WIr3Co2 (110) in C2/m, 7.6 Å thick layer by DFT (PBEsol) -> electronic density of states near the Fermi level (within about 0.2 eV) 1.407 states/eV per atom, spin polarisation of the electronic states near the Fermi level -24.88 %, largest single-site spin moment (m_max) 1.767 μB
Ca7Pd2Au2 (010) in Imm2, 7.6 Å thick layer by DFT (PBEsol) -> electronic density of states near the Fermi level (within about 0.2 eV) 0.755 states/eV per atom
La2AgIn3 in P3m1, (11-20) surface, 7.3 Å film by DFT-LDA -> electronic density of states near the Fermi level (within about 0.2 eV) 0.964 states/eV per atom
HfPd2In (110) in P4/mmm, 7.1 Å thick layer by r2SCAN meta-GGA -> electronic density of states near the Fermi level (within about 0.2 eV) 0.599 states/eV per atom
Mg2PdAu6 (010) in C2/m, 3.9 Å thick layer by vdW-DF3-opt1 -> electronic density of states near the Fermi level (within about 0.2 eV) 0.390 states/eV per atom
Au8Sn in I4/mmm by TASK -> electronic density of states near the Fermi level (within about 0.2 eV) 0.267 states/eV per atom
Sc3TeSe in P21/m by TASK -> electronic density of states near the Fermi level (within about 0.2 eV) 0.654 states/eV per atom
Hf3Zr2S8Te2 in Cm, 2D sheet, 2L by vdW-DF-C09 -> electronic density of states near the Fermi level (within about 0.2 eV) 0.114 states/eV per atom
TaVRuAl in F-43m, (110) surface, 8.7 Å film by DFT-LDA -> electronic density of states near the Fermi level (within about 0.2 eV) 0.948 states/eV per atom, spin polarisation of the electronic states near the Fermi level 21.11 %, largest single-site spin moment (m_max) 1.697 μB
Sc2WBiO8 (010) in Cmmm, 10.3 Å thick layer by TASK -> electronic density of states near the Fermi level (within about 0.2 eV) 0.114 states/eV per atom
MnNi2 (001) in I41/amd, 5.4 Å thick layer by HSEsol -> electronic density of states near the Fermi level (within about 0.2 eV) 0.263 states/eV per atom, largest single-site spin moment (m_max) 4.116 μB
CrAl4 in I4/m, (001) surface, 10.3 Å film by DFT-LDA (remark: doubtful) -> electronic density of states near the Fermi level (within about 0.2 eV) 0.601 states/eV per atom, spin polarisation of the electronic states near the Fermi level 2.12 %, largest single-site spin moment (m_max) 2.417 μB
Sr2MgZn (110) in P4/mmm, 8.2 Å thick layer by rev-vdW-DF2 (remark: doubtful) -> electronic density of states near the Fermi level (within about 0.2 eV) 0.991 states/eV per atom
ScWO4 (010) in Cmmm, 10.4 Å thick layer by MS-PBEl -> electronic density of states near the Fermi level (within about 0.2 eV) 0.480 states/eV per atom
ScPo (11-20) in P63/mmc, 6.0 Å thick layer by r2SCAN meta-GGA -> electronic density of states near the Fermi level (within about 0.2 eV) 0.811 states/eV per atom
HfTiMoNi (110) in P4mm, 11.2 Å thick layer by HISS+SOC -> electronic density of states near the Fermi level (within about 0.2 eV) 0.604 states/eV per atom
La2Pd6Sn in P-3m1 by optB86b-vdW -> electronic density of states near the Fermi level (within about 0.2 eV) 0.573 states/eV per atom
Nb5VW4 (101) in P4/mmm, 6.3 Å thick layer by HSE06 hybrid DFT -> electronic density of states near the Fermi level (within about 0.2 eV) 0.768 states/eV per atom
Cr6Rh5Pt (001) in Immm, 16.7 Å thick layer by r2SCAN meta-GGA -> electronic density of states near the Fermi level (within about 0.2 eV) 1.011 states/eV per atom, spin polarisation of the electronic states near the Fermi level 35.05 %, largest single-site spin moment (m_max) 3.431 μB
BaPtAuBiSb in P21/m, (010) surface, 9.6 Å film by r2SCAN meta-GGA -> electronic density of states near the Fermi level (within about 0.2 eV) 0.385 states/eV per atom
AuAg2In (11-20) in P-3m1, 9.1 Å thick layer by HSEsol -> electronic density of states near the Fermi level (within about 0.2 eV) 0.286 states/eV per atom
AgCu3 (110) in P4/mmm, 9.5 Å thick layer by DFT (PBEsol) -> electronic density of states near the Fermi level (within about 0.2 eV) 0.290 states/eV per atom
V2CSn MAX phase by r²SCAN+D3(BJ)-ATM+SOC -> electronic density of states near the Fermi level (within about 0.2 eV) 0.672 states/eV per atom
SrLa4 (110) in I4/mmm, 7.8 Å thick layer by r²SCAN+D3(BJ)+SOC (remark: doubtful) -> electronic density of states near the Fermi level (within about 0.2 eV) 1.425 states/eV per atom